compound, symmetry, case, functional, result
tetragonal ordered InAs0.6Sb0.4, I-4m2, -, MACE-MPA-0 (machine-learned potential), formation enthalpy -0.18 eV per atom
trigonal ZnHgCdS3, P3m1, -, HSE06@PBE, calculated E_gap 1.51 eV
Pb2ZrTiO6, P4/mmm, -, GGA-PBE, lowest Γ-point phonon frequency excluding acoustic modes (imaginary reported as negative) -237.2 cm⁻¹
WRh3, P63/mmc, -1% biaxial strain in the (0001) plane, SevenNet-l3i5 (machine-learned potential), energy relative to the unstrained structure 4.098 meV/atom; mean in-plane stress σ∥ (positive = tensile) -4.632 GPa